Calculated properties

formula, symmetry, method, energy of mixing from BiVO4 and LaVO4 in the I41/amd structure [meV/atom]
LaBiV2O8, I-4m2, PBEsol+U, 3.317